| Formula | System | Theory | Remark | ⟨d⟩ of the stretching bonds [angstrom] |
|---|---|---|---|---|
| hydroxylated (101) face of α-cristobalite SiO$_{2}$ with 4.9 OH nm⁻² present as single silanols | band of the O-H stretch of hydrogen-bonded OH bonded to Hf and Si (one mode per cell) at the reacting site after the step O-SiMe3* + HfCl4 → O-HfCl3* + SiMe3Cl (earlier: SiMe3(NMe2) binds at O-H and loses NMe2 as HNMe2), A$_{cell}$ = 1.6 nm² | rev-vdW-DF2 | the product may have lower forms | 0.990 |